| Formula | Functional | Remark | Thermochemical threshold energy at 0 K [eV] |
|---|---|---|---|
| gas-phase electron–RuOF3 collision process yielding the RuOF2⁺ fragment ion, a neutral F atom and 2 free electrons | ωB97M-V//ωB97X-D3(BJ) | not checked against measurements; a ground state's spin is unsure | 13.80 |